Simulation summary

ωB97X-D3(BJ) predicts that gaseous WO2Me2⁺ (doublet, cation of: dimethyldioxotungsten) has a lowest methyl ligand spin population (Hirshfeld) of 0.05 and a highest Hirshfeld spin population among the methyl ligands of 0.68.